Formula	Space group	Functional	Result
rhombohedral Cd3Ga3V	R-3m	HSEsol	elastic constant C33 150.0 GPa; elastic constant C44 33.12 GPa; Poisson's ratio (Hill average) 0.283; longitudinal speed of sound in a polycrystal 4.505 km/s; transverse speed of sound in a polycrystal 2.480 km/s; elastic Debye temperature 312.7 K
tetragonal Si2TaZr2	P4/mbm	DFT-PBEsol	elastic constant C33 241.8 GPa; elastic constant C44 134.6 GPa; Poisson's ratio (Hill average) 0.223; longitudinal speed of sound in a polycrystal 6.306 km/s; transverse speed of sound in a polycrystal 3.767 km/s; elastic Debye temperature 480.4 K
hexagonal C2InSnTi4	P-6m2	DFT-PBEsol	elastic constant C33 269.2 GPa; elastic constant C44 100.6 GPa; Poisson's ratio (Hill average) 0.206; longitudinal speed of sound in a polycrystal 6.663 km/s; transverse speed of sound in a polycrystal 4.055 km/s; elastic Debye temperature 545.5 K
rhombohedral C7Hf2Nb2Ti3	R-3m	DFT-PBEsol	elastic constant C33 518.1 GPa; elastic constant C44 213.2 GPa; Poisson's ratio (Hill average) 0.204